With LDA+U, we obtain for beta-CrPO4 (remark: with a gain too small to trust) a twist of the spin spiral, by the generalised Bloch theorem of 264 ° per nm.